Calculated properties

Task: estimate the DFT (r2SCAN) result for nickel on the palladium site (Ni_Pd) in IrRh6Pd (#123) (1 in every 4 substituted).
Answer: density of states N(E) averaged over approximately EF ± 0.4 eV 1.278 states/eV per atom

Task: estimate the SG4 result for Ge substituting for Se in cinnabar-type HgSe (P3221) (1 in 12) (remark: doubtful: it includes the strain energy of another functional's geometry).
Answer: energy of substitution 1.53 eV

Task: estimate the BEEF-vdW result for arsenic on the tin site (As_Sn) in La5AuSn2 (#55) (1 in every 8 substituted) (remark: doubtful: it includes the strain energy of another functional's geometry).
Answer: energy of substitution -0.87 eV

Task: estimate the LAK result for Sr2SnP2 (#36) (remark: doubtful: it includes the strain energy of another functional's geometry).
Answer: enthalpy of formation -0.89 eV per atom

Q: What does PET-OMAD-S (machine-learned potential) give for Ti3NbAl6Pt6 (#25)?
A: The volume per atom is 15.2 A^3/atom.

Task: estimate the DFT (PBEsol) result for Li4CuCl5 (R3m).
Answer: static dielectric constant κ 5.0

Task: estimate the DFT (r2SCAN) result for MnRu3Ga2 (#10).
Answer: density of states N(E) averaged over approximately EF ± 0.4 eV 0.630 states/eV per atom, spin polarization ratio near the Fermi energy 28.88 % and maximum spin magnetic moment on a single atom 3.383 μB

Q: What does DFT (PBEsol) give for Si6C5Ge (P-4m2)?
A: The density of states N(E) averaged over approximately EF ± 0.4 eV is 0.132 states/eV per atom.

Q: What does r²SCAN+D3(BJ)-ATM give for a neutral Hf-on-Ta antisite in HfTaS2Te2 (P3m1) (24-atom cell, from the pure elements)?
A: The formation energy E_f is -1.84 eV.

Q: What does DFT-LDA give for a (010)-oriented film of Al2Si2O7 (thickness ≈ 12 Å, indices referred to the ordered cell, In substituted for the outermost Al)?
A: The VBM depth below vacuum is 6.52 eV.

Task: estimate the rVV10 result for a 2D sheet of MgMn2O8 (#164) (N = 2 layers).
Answer: conduction band minimum below the vacuum level 6.86 eV

Task: estimate the DFT-LDA result for Mg8Ga2SnPb (#139).
Answer: density of states N(E) averaged over approximately EF ± 0.4 eV 0.332 states/eV per atom and ΔH_mix relative to Mg4GaSn (P4/mmm) and Mg4GaPb (P4/mmm) 0.177 meV/atom